Computed values

r2SCAN on r2SCAN+rVV10 geometries run on free-standing (-111) slab of monoclinic (P21/c) Hf0.5Zr0.5O2 with 6 cation layers, plane-by-plane Hf–Zr alternation, no passivation, Ga_Hf ×2 and V_O ×1 per 44 Å², dopants in the outermost cation plane (remark: not checked against measurements) finished: energy of solution per Ga ion, β-Ga2O3 taken up, monoclinic HfO2 given off = 0.481 eV per Ga, vacuum-level step change ΔΔE_vac (doped minus undoped, dopant side minus opposite side) = 0.17 eV